monoclinic zirconium dioxide (P2$_{1}$/c), Se substituting for O ($\mathrm{Se_{O}}$), charge -1, spin 1/2, on the O site with 3 Zr at a mean 2.09 Å, about C1 symmetry, nucleus: Zr with 7 O at 2.06 to 2.29 Å, 3.13 Å from the atom with the most spin | PBEsol on HSE06 geometries (remark: not checked against measurements) | C$_{Q}$(⁹¹Zr) -7.79 MHz